{"formula": "amorphous mixed oxide of indium, gallium and zinc in the atomic proportions 1:2:1", "case": "O vacancy holding one H (charge 0; as H on metal; the missing O was bonded to 2 Ga and 1 Zn; nearest metals Zn at 1.7 Å, Ga at 1.9 Å, Ga at 1.9 Å, Ga at 3.1 Å and Zn at 3.3 Å)", "xc": "LAK on r²SCAN geometries", "remark": "not checked against measurements; a learned potential made the glass; it may ionize in a larger cell; this form is never the stable one in HSE06", "second-moment width √M2 of the full In, Ga and H ESR hyperfine envelope [mT]": 94.3, "RMS field spread σB of the whole In, Ga and H EPR hyperfine pattern about its center of gravity (largest single-nucleus contribution excluded) [mT]": 29.2, "effective fraction of the ~170-atom cell over which the spin is delocalised (participation ratio)": 0.042}
{"formula": "amorphous ternary oxide containing indium and gallium in a mole ratio of 2 to 1", "case": "O vacancy holding one H (charge 0; as H on metal; the missing O was bonded to 2 In and 2 Ga; nearest metals Ga at 1.9 Å, Ga at 2.1 Å, In at 2.2 Å, In at 2.6 Å and Ga at 3.4 Å)", "xc": "HSE06 on r²SCAN geometries", "remark": "not checked against measurements; a learned potential made the glass; the structure isn't a minimum in HSE06; it may ionize in a larger cell; this form is never the stable one in HSE06", "second-moment width √M2 of the full In, Ga and H ESR hyperfine envelope [mT]": 513.3, "RMS field spread σB of the whole In, Ga and H EPR hyperfine pattern about its center of gravity (largest single-nucleus contribution excluded) [mT]": 31.7, "effective fraction of the ~180-atom cell over which the spin is delocalised (participation ratio)": 0.033}
{"formula": "amorphous InGaZnO4", "case": "O vacancy holding one H (charge 0; as H on metal; the missing O was bonded to 2 Ga and 2 Zn; nearest metals Zn at 1.7 Å, Zn at 2.0 Å, Ga at 2.2 Å, Ga at 2.4 Å and Zn at 3.4 Å)", "xc": "r²SCAN", "remark": "not checked against measurements; a learned potential made the glass; this form is never the stable one in HSE06", "second-moment width √M2 of the full In, Ga and H ESR hyperfine envelope [mT]": 139.8, "RMS field spread σB of the whole In, Ga and H EPR hyperfine pattern about its center of gravity (largest single-nucleus contribution excluded) [mT]": 27.5, "effective fraction of the ~170-atom cell over which the spin is delocalised (participation ratio)": 0.053}
{"formula": "amorphous mixed oxide of indium, gallium and zinc in the atomic proportions 1:3:6", "case": "O vacancy with one H 2.4 Å away (charge 0; as H on metal; the missing O was bonded to 1 Ga and 2 Zn; the metals nearest to the vacant site are Zn at 1.6 Å, Ga at 1.8 Å, Ga at 2.7 Å, Zn at 2.9 Å and Zn at 3.4 Å)", "xc": "r²SCAN", "remark": "not checked against measurements; a learned potential made the glass; this form is never the stable one in HSE06", "second-moment width √M2 of the full In, Ga and H ESR hyperfine envelope [mT]": 43.1, "RMS field spread σB of the whole In, Ga and H EPR hyperfine pattern about its center of gravity (largest single-nucleus contribution excluded) [mT]": 10.4, "effective fraction of the ~150-atom cell over which the spin is delocalised (participation ratio)": 0.058}